First-principles data

Within r²SCAN, CoV3W2Te12 (P3m1, No. 156) is found to have a cell volume per atom of 26.6 Å³ per atom.

ZnSnS (P21) was studied in r2SCAN+rVV10, where its cell volume per atom equals 24.8 Å³ per atom.

Within r2SCAN+rVV10, CuCr2S3Br (R-3m, No. 166) is found to have a cell volume per atom of 18.1 Å³ per atom.

RbBC8 (P-62m, No. 189) was studied in r2SCAN+rVV10, where its cell volume per atom equals 13.8 Å³ per atom.

Within r²SCAN, Y5B2 (P21/c, No. 14) is found to have a cell volume per atom of 25.0 Å³ per atom.

Within r²SCAN, Os2TaAl (P4/mmm, No. 123) is found to have a cell volume per atom of 14.8 Å³ per atom.

NiPd6Hg5 (P4/mmm, No. 123) was studied in r²SCAN, where its cell volume per atom equals 16.7 Å³ per atom.

ordered Mg0.5Zn0.5Se (R3m, No. 160) was studied in HSE06, where its cell volume per atom equals 24.8 Å³ per atom.